Calculated properties

PBEsol on HSE06 geometries run on A-type La₂O₃, Sb atom occupying a La lattice site, charge -1, spin 1/2, about Cs symmetry, nucleus: La with 7 O at 2.34 to 2.77 Å, 4.03 Å from the atom with the most spin, mean of 2 alike (remark: this charge is never the stable one; the isotropic part lacks core polarization) finished: isotropic ¹³⁹La hyperfine coupling a = 24.3 MHz, axial ¹³⁹La hyperfine coupling b (A∥ = a + 2b) = 3.29 MHz
hybrid DFT (HSE06) run on interstitial H near the interface of nitrided SiO2 on the polar faces of 4H-SiC, 0.3 Å into the amorphous SiO2 from interface 2, the C face, (000-1), of 4H-SiC against nitrided SiO2, bonded to 1 N at charge +1, bonded to 1 C at charge -1 (remark: one site in one model; its rebonding leaves an atom further out short of a bond; this method missed its lab check) finished: isotropic C-13 hyperfine coupling of the atom with the most spin (charge state 0) = 101.2 MHz
r2SCAN+rVV10 run on (0001) face of beta-Si₃N₄ bearing 6.0 NH₂ and 6.0 NH species per square nanometre, O atom (in C4H10O2Sb; bonded to C and Sb; one of 2 alike) of the adsorbed product of the step N-H* + Sb(OEt)3 → N-Sb(OEt)2* + EtOH, surface coverage 0.67 nm⁻² (remark: the product may have lower forms) finished: bond length O-C = 1.43 Å, bond length O-Sb = 1.97 Å, height above the adsorbate-free surface's top heavy atom = 2.4 Å
hybrid DFT (HSE06) run on N on O's site near the interface of amorphous HfO2 on amorphous In3GaZn2O8, 2.6 Å into the amorphous In3GaZn2O8 from interface 1, at a site bonded to 3 In + 1 Zn (remark: one site in one model; a metastable level; the glass itself may hold the carrier; includes a wider rearrangement of the stack; this method missed its lab check; includes rebonding) finished: vertical level above valence band of amorphous In3GaZn2O8 (charge 0 to +1) = -0.30 eV, relaxation energy after the vertical transition (charge 0 to +1) = 2.14 eV, mass-weighted displacement ΔQ between the charge states (+1/0) = 16.6 amu^½ Å